HSE06 run on MgO (space group Fm-3m), Li on Mg's site next to Li on Mg's site, charge -1, spin 1/2, about C2v symmetry, nucleus: Mg with 6 O at 2.04 to 2.13 Å, 2.1 Å from the atom with the most spin, mean of 2 alike (remark: HSE06, which gave the structure, may spread the hole too far; the sign means little, as η is near 1) finished: ²⁵Mg nuclear quadrupole coupling constant = 2.26 MHz, EFG asymmetry parameter η = 0.98